First-principles data

[r²SCAN+U] MnMoBO₄ (Pnma): incompressibility = 193 GPa
[r²SCAN+rVV10] MoSbS4 (P-1): enthalpy of formation = -0.58 eV per atom
[r²SCAN+U] ZnMn₃O₄ (P-43m): incompressibility = 125 GPa
[DFT (r2SCAN)] HfTi₄Mn₂ (R-3m), (11-23) facet: work function = 3.69 eV
[DFT (r2SCAN)] Sr₂ScRuO₆ (P2₁/c): incompressibility = 166 GPa
[DFT (r2SCAN)] LuFeAl2 (Cmcm): shear modulus of elasticity = 55 GPa, Young's modulus of elasticity = 139 GPa
[hybrid DFT (HSE06)] BaZr₂O₅ (Cmmm): computed electronic band gap = 4.32 eV
[DFT (r2SCAN)] Y₃ScP₄ (R3m): ρ = 3.81 g cm⁻³, signed distance to the hull of all other phases (positive above) = 220 meV per atom, E_coh per atom = 5.35 eV per atom
[DFT (r2SCAN)] Ti₂Pb (P6₃/mmc), (11-20) facet: work function = 4.18 eV
[r²SCAN+U] LiCoBr₂F (Amm2): net spin moment = 0.00 μB per atom
[r²SCAN+rVV10] LaTh₂Sb₃Te (Cc): atomic volume = 30.7 Å³/atom
[DFT (r2SCAN)] Mo₂Re₂H₃ (P-3m1), (0001) facet: specific surface energy = 2.18 J/m2
[DFT (r2SCAN)] K₂VO(SeO₄)₂ (Cc): computed direct gap E_g^dir = 1.33 eV
[hybrid DFT (HSE06)] CsNa₃S₁₀ (P2₁/c): atomic volume = 27.8 Å³/atom
[DD-RSH-CAM with spin-orbit coupling] Tl₂Hg₃Te₄ (C2/c): offset of the lowest direct gap above the band gap calculated with DD-RSH-CAM = 0.00 eV
[DFT (r2SCAN)] Fe₃TcO₈ (C2), (20-1) facet: work function = 6.22 eV
[r²SCAN+rVV10] MgScAlS4 (P4122), no spin: enthalpy of formation = -1.72 eV per atom
[DFT (r2SCAN)] GeV₂S₄ (P-3m1), (01-11) facet (remark: may be polar): specific surface energy = 0.61 J/m2
[DFT (r2SCAN)] MgSi2C2O (R3m): incompressibility = 191 GPa
[r²SCAN+U] perovskite GdTiO₃: atomic volume = 11.9 Å³/atom
[r²SCAN+rVV10] Bi₃NbO₅ (P-1): enthalpy of formation = -1.78 eV per atom
[r²SCAN+U] Li₃Mn(CO₃)₃ (Ama2): shear modulus of elasticity = 23 GPa, Young's modulus of elasticity = 60 GPa
[DFT (r2SCAN)] Nb₂Cr₂C₃ (R-3m): enthalpy of formation = -0.36 eV per atom
[DFT (r2SCAN)] Mg₆Ti₈N₇ (P-31m): shear modulus of elasticity = 60.9 GPa, Young's modulus of elasticity = 154 GPa